Mo2CaO5 (P21/m), +3% (100) biaxial strain; HSE03 (remark: doubtful: the cell isn't fully relaxed); mean atomic volume 13.4 Å³ per atom